First-principles data

We ran r2SCAN+rVV10 on AuSn5Te4 (I4/mmm) and found that its ω_p is 4.08 eV, its square root of the mean-square Fermi velocity is 8.00 ×10⁵ m/s, its ρλ is 25.7 ×10⁻¹⁶ Ω m², its plasma frequency along the direction where it is lowest is 3.99 eV, its maximum plasma energy ħω_p is 4.25 eV and its ρ × λ (best axis) is 22.1 ×10⁻¹⁶ Ω m².